[r2SCAN] Sm2SiO4Te [Pbcm]: ΔE(VB1–VB2) = 0.00 eV
[r2SCAN+rVV10] C7H7CuINO [P2_12_12_1]: elastic stiffness C11 = 21.9 GPa, elastic stiffness C12 = 5.8 GPa, elastic stiffness C13 = 8.1 GPa, elastic stiffness C22 = 18.4 GPa, elastic stiffness C23 = 11.4 GPa, elastic stiffness C33 = 23.5 GPa
[r2SCAN] NiRhSn4 [P4/mmm]: ΔH_f = -0.28 eV/atom
[r2SCAN+rVV10] Rb3CuSe2 [R-3c]: n(Rb 4p) per atom summed over filled states = 6.0, occupied Rb 4p band center relative to the valence band maximum = -11.00 eV, n(Cu 3d) per atom summed over filled states = 9.8, occupied Cu 3d band center relative to the valence band maximum = -1.29 eV, n(Se 4p) per atom summed over filled states = 5.3, occupied Se 4p band center relative to the valence band maximum = -1.30 eV
[r2SCAN+rVV10] Cs4ZrTe4 [P4_2/nmc]: mean Cs Bader volume = 43.6 Å3, mean Zr Bader volume = 17.2 Å3, mean Te Bader volume = 62.6 Å3
[HSE06] Na2Nb2(P2O7)3 [P6_3/m]: calculated minimum direct band gap = 4.34 eV, calculated energy gap including spin-orbit interaction = 4.33 eV
[r2SCAN] PrMg12 [I4/mmm]: mean Pr Bader volume = 29.2 Å3, mean Mg Bader volume = 16.7 Å3
[r2SCAN+rVV10] In3SbTe2 [P-3m1]: reflectance (λ = 450 nm) = 60 %, reflectance (λ = 550 nm) = 58 %, reflectance (λ = 633 nm) = 50 %, reflectance (λ = 650 nm) = 49 %
[r2SCAN+rVV10] C10H10Cl4N6Zn [Cmc2_1]: mean Zn Bader volume = 12.2 Å3, mean C Bader volume = 9.8 Å3, mean N Bader volume = 14.4 Å3, mean H Bader volume = 4.8 Å3, mean Cl Bader volume = 32.8 Å3
[r2SCAN] BaZn3Al3 [P2_1/m]: main component V_zz of the EFG tensor at Ba = 3.52 ×10²¹ V/m², η_Q(Ba) = 0.04, magnitude of the Ba quadrupole coupling constant = 20.1 MHz, highest Ba NQR frequency = 10.0 MHz
[r2SCAN+rVV10] TlTaOBr2Cl2 [C2]: conduction-band effective mass = 0.92 m0
[r2SCAN] CrRuRh2 [Pmm2] (remark: metallic, and in good metals electrons carry most of the heat): bulk/shear modulus ratio = 1.82, longitudinal wave speed c_L = 6.23 km s⁻¹, v_t = 3.51 km s⁻¹, mean sound speed = 3.91 km s⁻¹, Debye temperature T_D = 489 K, lower limit of lattice thermal conductivity = 1.3 W/mK